DFT results

HSE06 gives an Y_Si center in 4H-SiC (P63mc) (4H polytype, charge 0, spin 1/2, on the quasi-cubic site of Si, about Cs symmetry, nucleus: C with 3 Si at 1.81 to 1.83 Å and 1 Y at 2.20 Å, 3.77 Å from the atom with the most spin, mean of 2 alike) a carbon-13 contact hyperfine coupling of 2.79 MHz, a dipolar ¹³C hyperfine coupling constant T (A∥ = a_iso + 2T) of 3.89 MHz, an atomic spin population (Voronoi partitioning) of 0.038 electrons, a s-orbital spin population in the atom's PAW sphere of 0.001 electrons and a spin-up minus spin-down p occupation in the atom's PAW sphere of 0.021 electrons.